the Ir2Si-terminated MnP-type IrSi(101) / 7.3 O atoms per nm² / Ir2Si-terminated MnP-type IrSi(101) junction (bottom layer named first, in-plane close-packed rows parallel, upper lead aligned with lower lead) was studied in DFT-r2SCAN (remark: an idealized interface; a lower structure may exist), where its net Bader charge per area of the O equals -12.5 e/nm².
One triplet O2 molecule in glassy ZrSiO$_{4}$ (most favorable site in one cell, center to nearest glass atom 2.66 Å before insertion, shortest contact after insertion 2.78 Å for O–O) was studied in PBE0-D3(BJ) on r2SCAN+rVV10 geometries (remark: not checked against measurements; a learned potential made the glass; bonds of the glass change; the search can miss sites where the gas takes an electron or reacts), where its solution energy (from the free gas, negative if bound) equals 0.06 eV.
Within r2SCAN ΔSCF on r2SCAN+rVV10 geometries, a C atom (bonded to 2 H, C and Al; one of 2 alike) of intact adsorbed AlEt3 on bare GaN (10$\bar{1}$0) substrate (areal coverage of 1.01 per square nanometer) (remark: its lab check passed, but had no case like this; at best metastable, as a reacted form is lower) is found to have a core-level C 1s binding energy (from the vacuum level of the adsorbate-free surface, calibrated to one measured line) of 288.54 eV.
Within r2SCAN+rVV10, the band of the N-H stretch of NH bonded to two Si (one mode per cell) at the reacting site after the step N-H* + HfCl4 → N-HfCl3* + HCl on β-phase Si$_{3}$N$_{4}$ (0001) surface with areal densities of 6.0 NH$_{2}$/nm² and 6.0 NH/nm² (slab model with a cell area of 1.5 nm²) (remark: such values missed their lab check in r2SCAN+rVV10; the product may have lower forms) is found to have a harmonic wavenumber of 3521 cm-1, an anharmonic wavenumber (Morse estimate) of 3362 cm-1 and a harmonic wavenumber with D in place of H of 2572 cm-1.
A Ti atom (in Br4Ti; bonded to 4 Br, and to 4 Mo of the surface) of reacted TiBr4 (split into Br2Ti (on Mo) and 2 × Br (on Mo)) on Mo(110) (clean surface) (areal coverage of 0.89 per square nanometer) was studied in RPBE ΔSCF on r2SCAN+rVV10 geometries (remark: not checked against measurements; other products may be lower; less sure for a transition metal in a compound), where its core-level Ti 2p3/2 binding-energy shift (relative to Ti bonded to 4 Br in gaseous TiBr4, after adding the adsorbate-free surface's work function) equals -5.12 eV.
Within RPBE on r2SCAN geometries, interstitial Cd (Cd$_{\mathrm{i}}$) diffusion in hexagonal NbSi$_{2}$ (P6$_{2}$22) (remark: not checked against measurements) is found to have a migration barrier (along [001]) of 1.12 eV, a migration barrier (in all three dimensions) of 1.20 eV and a solution energy at the highest saddle (against bulk Cd) of 6.45 eV.
The reaction Mn(OiPr)2* → Mn vacancy + Mn(OiPr)2(g) at a top Mn atom (originally bonded to 5 Cl) on (10$\bar{1}$4)-oriented MnCl$_{2}$ surface (in-plane supercell area: 1.58 nm2) was studied in RPBE//r2SCAN+rVV10 (remark: not checked against measurements), where its desorption energy of the etch product equals 0.64 eV.
the post-abstraction complex for Zn(C$_{2}$H$_{5}$)$_{2}$ + O → Zn(CH$_{3}$CH)(C$_{2}$H$_{5}$) + OH (gas phase) (spin triplet) was studied in PW6B95-D3(BJ)//ωB97X-D3(BJ) (remark: not checked against measurements), where its enthalpy at 298 K relative to the separated reactants equals -198.6 kJ/mol.